Simulation summary

Formula; Space group; System; Theory; Median mean free path of heat carriers [nm]; Median group speed of heat-conducting phonon modes [km s⁻¹]; τ_median of heat-conducting phonons [ps]
O6Te2Ti; P2_1/c, No. 14; 300 K; r²SCAN; 5.2; 2.0; 3.0
MnO5Ti2; Cmcm, No. 63; 300 K; r2SCAN+U; 37; 3.7; 7.9